formula	space group	theory	cross-section at the first peak of the F K edge by the Bethe-Salpeter equation [Mb]
perfluoromethane	I-43m	the Bethe-Salpeter equation for an X-ray absorption spectrum (on r²SCAN's bands)	3.68
HF	Cmc21	the Bethe-Salpeter equation for an X-ray absorption spectrum (on r²SCAN's bands)	0.97
trifluoroamine oxide	Cc	the Bethe-Salpeter equation for an X-ray absorption spectrum (on r²SCAN's bands)	4.45
ZrF4·3H2O	P-1	the Bethe-Salpeter equation for an X-ray absorption spectrum (on r²SCAN's bands)	0.67